Computed values

Task: estimate the r²SCAN result for Y3PdO [Cmcm].
Answer: average volume of yttrium atoms by Bader partitioning 17.8 Å3, average volume of palladium atoms by Bader partitioning 34.9 Å3 and average volume of oxygen atoms by Bader partitioning 14.1 Å3

Task: estimate the r2SCAN+U result for Fe2Ti3Sn(PO4)6 [No. 1].
Answer: average volume of iron atoms by Bader partitioning 11.4 Å3, average volume of titanium atoms by Bader partitioning 7.6 Å3, average volume of tin atoms by Bader partitioning 9.6 Å3, average volume of phosphorus atoms by Bader partitioning 2.8 Å3 and average volume of oxygen atoms by Bader partitioning 15.5 Å3

Q: What does r²SCAN give for Ca3Mg2In4 [No. 12]?
A: The average volume of calcium atoms by Bader partitioning is 16.0 Å3, the average volume of magnesium atoms by Bader partitioning is 11.1 Å3 and the average volume of indium atoms by Bader partitioning is 42.9 Å3.

Q: What does r²SCAN give for Rb2NbOF5 [I4mm]?
A: The average volume of rubidium atoms by Bader partitioning is 26.4 Å3, the average volume of niobium atoms by Bader partitioning is 8.8 Å3, the average volume of oxygen atoms by Bader partitioning is 18.5 Å3 and the average volume of fluorine atoms by Bader partitioning is 17.0 Å3.

Task: estimate the r²SCAN result for Fe3Rh [Fm-3m].
Answer: average volume of iron atoms by Bader partitioning 11.2 Å3 and average volume of rhodium atoms by Bader partitioning 16.8 Å3

Task: estimate the r²SCAN result for NaTiF5 [No. 15].
Answer: average volume of sodium atoms by Bader partitioning 8.5 Å3, average volume of titanium atoms by Bader partitioning 6.5 Å3 and average volume of fluorine atoms by Bader partitioning 16.8 Å3

Task: estimate the r²SCAN result for Na2AgAlAs2 [No. 72].
Answer: average volume of sodium atoms by Bader partitioning 10.1 Å3, average volume of silver atoms by Bader partitioning 21.3 Å3, average volume of aluminum atoms by Bader partitioning 7.1 Å3 and average volume of arsenic atoms by Bader partitioning 39.1 Å3

Q: What does r2SCAN+rVV10 give for CaSO4·2H2O [No. 15]?
A: The average volume of calcium atoms by Bader partitioning is 11.5 Å3, the average volume of hydrogen atoms by Bader partitioning is 1.8 Å3, the average volume of sulfur atoms by Bader partitioning is 3.4 Å3 and the average volume of oxygen atoms by Bader partitioning is 16.3 Å3.

Q: What does r²SCAN give for Ni5Cu2Zn2 [No. 12]?
A: The average volume of nickel atoms by Bader partitioning is 11.3 Å3, the average volume of copper atoms by Bader partitioning is 11.1 Å3 and the average volume of zinc atoms by Bader partitioning is 10.8 Å3.

Task: estimate the r²SCAN result for La4AgN2 [No. 63].
Answer: average volume of lanthanum atoms by Bader partitioning 24.9 Å3, average volume of silver atoms by Bader partitioning 34.9 Å3 and average volume of nitrogen atoms by Bader partitioning 17.2 Å3

Task: estimate the r²SCAN result for Ni5Cu2Ga [No. 139].
Answer: average volume of nickel atoms by Bader partitioning 11.1 Å3, average volume of copper atoms by Bader partitioning 10.9 Å3 and average volume of gallium atoms by Bader partitioning 10.8 Å3

Q: What does r²SCAN give for Ti4WPd3 [No. 123]?
A: The average volume of titanium atoms by Bader partitioning is 10.4 Å3, the average volume of tungsten atoms by Bader partitioning is 21.1 Å3 and the average volume of palladium atoms by Bader partitioning is 21.2 Å3.

Task: estimate the r2SCAN+rVV10 result for ordered ZnSnSb0.5As1.5 [No. 5].
Answer: average volume of zinc atoms by Bader partitioning 16.7 Å3, average volume of tin atoms by Bader partitioning 25.9 Å3, average volume of antimony atoms by Bader partitioning 35.8 Å3 and average volume of arsenic atoms by Bader partitioning 30.0 Å3

Q: What does r²SCAN give for WNi2Rh [Pnma]?
A: The average volume of tungsten atoms by Bader partitioning is 13.3 Å3, the average volume of nickel atoms by Bader partitioning is 10.8 Å3 and the average volume of rhodium atoms by Bader partitioning is 14.9 Å3.

Q: What does r²SCAN give for Y2GeTaN5 [No. 36]?
A: The average volume of yttrium atoms by Bader partitioning is 12.3 Å3, the average volume of germanium atoms by Bader partitioning is 8.4 Å3, the average volume of tantalum atoms by Bader partitioning is 9.9 Å3 and the average volume of nitrogen atoms by Bader partitioning is 13.1 Å3.

Q: What does r²SCAN give for Ag4PbP10 [No. 160]?
A: The average volume of silver atoms by Bader partitioning is 23.0 Å3, the average volume of lead atoms by Bader partitioning is 26.9 Å3 and the average volume of phosphorus atoms by Bader partitioning is 20.0 Å3.

Q: What does r²SCAN give for Sc3PtGa2 [No. 123]?
A: The average volume of scandium atoms by Bader partitioning is 11.4 Å3, the average volume of platinum atoms by Bader partitioning is 26.8 Å3 and the average volume of gallium atoms by Bader partitioning is 24.6 Å3.

Task: estimate the r²SCAN result for Sr6BiO8 [No. 225].
Answer: average volume of strontium atoms by Bader partitioning 17.5 Å3, average volume of bismuth atoms by Bader partitioning 15.6 Å3 and average volume of oxygen atoms by Bader partitioning 18.2 Å3

Task: estimate the r2SCAN+rVV10 result for K2AgGeBr6 [P21/c].
Answer: average volume of potassium atoms by Bader partitioning 22.2 Å3, average volume of silver atoms by Bader partitioning 18.4 Å3, average volume of germanium atoms by Bader partitioning 14.6 Å3 and average volume of bromine atoms by Bader partitioning 36.1 Å3

Q: What does r²SCAN give for Y3Mg2Ga [No. 164]?
A: The average volume of yttrium atoms by Bader partitioning is 21.0 Å3, the average volume of magnesium atoms by Bader partitioning is 26.0 Å3 and the average volume of gallium atoms by Bader partitioning is 38.6 Å3.

Task: estimate the r²SCAN result for Ca2AlTiSi2O9F [P-1].
Answer: average volume of calcium atoms by Bader partitioning 11.7 Å3, average volume of aluminum atoms by Bader partitioning 3.1 Å3, average volume of titanium atoms by Bader partitioning 6.7 Å3, average volume of silicon atoms by Bader partitioning 2.8 Å3, average volume of oxygen atoms by Bader partitioning 14.2 Å3 and average volume of fluorine atoms by Bader partitioning 11.3 Å3

Task: estimate the r²SCAN result for Sc2PdGa [No. 123].
Answer: average volume of scandium atoms by Bader partitioning 11.4 Å3, average volume of palladium atoms by Bader partitioning 26.1 Å3 and average volume of gallium atoms by Bader partitioning 24.3 Å3

Q: What does r2SCAN+rVV10 give for KNiAs [No. 12]?
A: The average volume of potassium atoms by Bader partitioning is 22.1 Å3, the average volume of nickel atoms by Bader partitioning is 17.9 Å3 and the average volume of arsenic atoms by Bader partitioning is 33.4 Å3.

Q: What does r2SCAN+U give for MoP4O12 [C2/c]?
A: The average volume of molybdenum atoms by Bader partitioning is 10.7 Å3, the average volume of phosphorus atoms by Bader partitioning is 2.9 Å3 and the average volume of oxygen atoms by Bader partitioning is 16.1 Å3.

Q: What does r²SCAN give for Ba3Zn [No. 62]?
A: The average volume of barium atoms by Bader partitioning is 48.0 Å3 and the average volume of zinc atoms by Bader partitioning is 54.0 Å3.

Task: estimate the r²SCAN result for YSc3Al8 [R3m].
Answer: average volume of yttrium atoms by Bader partitioning 16.6 Å3, average volume of scandium atoms by Bader partitioning 13.1 Å3 and average volume of aluminum atoms by Bader partitioning 20.8 Å3

Q: What does r2SCAN+rVV10 give for NHS2O4Cl2 [No. 14]?
A: The average volume of nitrogen atoms by Bader partitioning is 13.6 Å3, the average volume of hydrogen atoms by Bader partitioning is 2.2 Å3, the average volume of sulfur atoms by Bader partitioning is 5.4 Å3, the average volume of chlorine atoms by Bader partitioning is 29.5 Å3 and the average volume of oxygen atoms by Bader partitioning is 18.2 Å3.

Q: What does r²SCAN give for CuAu14In [No. 38]?
A: The average volume of copper atoms by Bader partitioning is 12.3 Å3, the average volume of gold atoms by Bader partitioning is 18.0 Å3 and the average volume of indium atoms by Bader partitioning is 15.1 Å3.

Q: What does r²SCAN give for Pd3Au4Al4 [No. 71]?
A: The average volume of palladium atoms by Bader partitioning is 19.9 Å3, the average volume of gold atoms by Bader partitioning is 22.1 Å3 and the average volume of aluminum atoms by Bader partitioning is 6.6 Å3.

Task: estimate the r²SCAN result for V6AuGa [No. 200].
Answer: average volume of vanadium atoms by Bader partitioning 12.2 Å3, average volume of gold atoms by Bader partitioning 22.5 Å3 and average volume of gallium atoms by Bader partitioning 18.1 Å3

Q: What does r²SCAN give for NiCN2 (nickel cyanamide) [No. 194]?
A: The average volume of nickel atoms by Bader partitioning is 8.9 Å3, the average volume of carbon atoms by Bader partitioning is 5.8 Å3 and the average volume of nitrogen atoms by Bader partitioning is 12.2 Å3.

Q: What does r2SCAN+rVV10 give for C4H5N3 [No. 36]?
A: The average volume of carbon atoms by Bader partitioning is 8.1 Å3, the average volume of hydrogen atoms by Bader partitioning is 5.0 Å3 and the average volume of nitrogen atoms by Bader partitioning is 17.7 Å3.